Simulation summary

We ran DFT (r2SCAN) on LaY2ScO (space group P4/mmm) and found that its La 5d partial density of states at the Fermi level per eV per La atom is 1.11, its La 4f partial density of states at the Fermi level per eV per La atom is 0.096, its Y 4d partial density of states at the Fermi level per eV per Y atom is 0.73, its Sc 3d partial density of states at the Fermi level per eV per Sc atom is 1.17 and its O 2p partial density of states at the Fermi level per eV per O atom is 0.037.

We ran DFT (r2SCAN) on ZrZn4 (space group Fm-3m) and found that its Zr 4d partial density of states at the Fermi level per eV per Zr atom is 0.70 and its Zn 3d partial density of states at the Fermi level per eV per Zn atom is 0.008.

We ran DFT (r2SCAN) on Ho2Mn12P7 (space group P-6) and found that its Ho 5d partial density of states at the Fermi level per eV per Ho atom is 0.47, its Mn 3d partial density of states at the Fermi level per eV per Mn atom is 0.70 and its P 3p partial density of states at the Fermi level per eV per P atom is 0.10.

When Y3Mg3Rh2Au (space group P-62m) is calculated with DFT (r2SCAN), the Y 4d partial density of states at the Fermi level per eV per Y atom is 0.85, the Rh 4d partial density of states at the Fermi level per eV per Rh atom is 0.28 and the Au 5d partial density of states at the Fermi level per eV per Au atom is 0.057.

We ran r²SCAN+rVV10 on BaSr2SiO (space group P4/mmm) and found that its Ba 5d partial density of states at the Fermi level per eV per Ba atom is 0.014, its Sr 4d partial density of states at the Fermi level per eV per Sr atom is 0.014, its Si 3p partial density of states at the Fermi level per eV per Si atom is 0.025 and its O 2p partial density of states at the Fermi level per eV per O atom is 0.00.

We ran DFT (r2SCAN) on La3NiZn2 (space group Pnma) and found that its La 5d partial density of states at the Fermi level per eV per La atom is 1.03, its La 4f partial density of states at the Fermi level per eV per La atom is 0.12, its Ni 3d partial density of states at the Fermi level per eV per Ni atom is 0.34 and its Zn 3d partial density of states at the Fermi level per eV per Zn atom is 0.011.

We ran r²SCAN+rVV10 on Y8ZnTe4S3 (space group R-3m) and found that its Y 4d partial density of states at the Fermi level per eV per Y atom is 0.86, its Zn 3d partial density of states at the Fermi level per eV per Zn atom is 0.017, its Te 5s partial density of states at the Fermi level per eV per Te atom is 0.007, its Te 5p partial density of states at the Fermi level per eV per Te atom is 0.15 and its S 3p partial density of states at the Fermi level per eV per S atom is 0.058.

We ran DFT (r2SCAN) on CaRhZnSi2 (space group I-4m2) and found that its Ca 3d partial density of states at the Fermi level per eV per Ca atom is 0.40, its Rh 4d partial density of states at the Fermi level per eV per Rh atom is 0.83, its Zn 3d partial density of states at the Fermi level per eV per Zn atom is 0.026 and its Si 3p partial density of states at the Fermi level per eV per Si atom is 0.44.

When CrFe2CoP2 (space group Pmc21) is calculated with DFT (r2SCAN), the Cr 3d partial density of states at the Fermi level per eV per Cr atom is 0.47, the Fe 3d partial density of states at the Fermi level per eV per Fe atom is 0.65, the Co 3d partial density of states at the Fermi level per eV per Co atom is 0.50 and the P 3p partial density of states at the Fermi level per eV per P atom is 0.088.

We ran r²SCAN+rVV10 on Ba2LaAl2P4 (space group C2/m) and found that its Ba 5d partial density of states at the Fermi level per eV per Ba atom is 0.72, its La 5d partial density of states at the Fermi level per eV per La atom is 0.86, its La 4f partial density of states at the Fermi level per eV per La atom is 0.072, its Al 3p partial density of states at the Fermi level per eV per Al atom is 0.15 and its P 3p partial density of states at the Fermi level per eV per P atom is 0.074.

We ran DFT (r2SCAN) on Ir2CoSi (space group Cmcm) and found that its Ir 5d partial density of states at the Fermi level per eV per Ir atom is 0.54, its Co 3d partial density of states at the Fermi level per eV per Co atom is 0.76 and its Si 3p partial density of states at the Fermi level per eV per Si atom is 0.095.

When LaTiAlGe2 (space group I-4m2) is calculated with DFT (r2SCAN), the La 5d partial density of states at the Fermi level per eV per La atom is 0.81, the La 4f partial density of states at the Fermi level per eV per La atom is 0.090, the Ti 3d partial density of states at the Fermi level per eV per Ti atom is 1.13, the Al 3p partial density of states at the Fermi level per eV per Al atom is 0.088, the Ge 4s partial density of states at the Fermi level per eV per Ge atom is 0.013 and the Ge 4p partial density of states at the Fermi level per eV per Ge atom is 0.13.